Q: What does rev-vdW-DF2 give for the decomposition of surface-bound CHOH to surface-bound HCO and hydrogen adatom on Co(0001)?
A: The O-H distance in the transition state (breaking bond) is 1.35 Å, the magnitude of the transition state's imaginary frequency (rigid slab) is 1319 cm-1, the net Bader charge on the adsorbate in the transition state is -0.32 e and the zero-point correction to the forward barrier is -0.14 eV.

Q: What does r²SCAN+rVV10//rev-vdW-DF2 give for the reaction Rh(acac)(CO)2* → Rh(CH3C(O)CHC(CH2)O)(CO)2* + H* on Rh(111) precovered with 5.1 H per nm² (1.57 nm² cell, acac: acetylacetonate) (remark: the same calculation in rev-vdW-DF2 missed its lab check on clean surfaces' barriers; the slab's lower magnetic state isn't used)?
A: The activation barrier from the adsorbed reactant is 0.29 eV, the energy of the transition state relative to the gas-phase reactant is -3.53 eV and the energy of the transition state less that on the clean surface, both relative to the gas is 0.09 eV.